First-principles data

formula; case; theory; remark; result
SiO2(101) (α-cristobalite) with a surface hydroxyl density of 4.9 nm⁻² in the form of single silanols; "etch step (*CH2)2(*O)SiF + HF(g) + NH3(g) → (*CH2)(*O)SiF2 + *CH3 + NH3(g) (HF breaking the Si-C back bond, with NH3 as the proton's relay; CH2 in place of two of the site's O neighbours), 1.63 nm² supercell"; HSE06-D3(BJ)//r2SCAN+rVV10; "r2SCAN+rVV10 missed its lab check on barriers; a higher saddle may lie on the way; the saddle covers only a later part of the step"; "barrier height measured from the adsorbed state 2.08 eV; transition state energy with respect to the separated reactants 0.57 eV"
H-covered Ge(001)-2×1; "reaction GeH3SiH3(g) + H* → SiH3* + GeH4(g) (exchange with a surface group; the molecule's Si atom gives one of its own H atoms to the leaving group, and takes the surface's) at a surface Ge atom, 2.56 nm² supercell"; ωB97M-V//r2SCAN+rVV10; "not checked against measurements; a higher saddle may lie on the way; a lower path may exist"; "ΔE‡ (from the adsorbed state) 2.31 eV; ETS relative to separated reactants 1.80 eV; reverse activation barrier measured from the adsorbed final state 2.34 eV; maximum uphill energy along the full pathway through desorption, from any state to any later one 2.31 eV"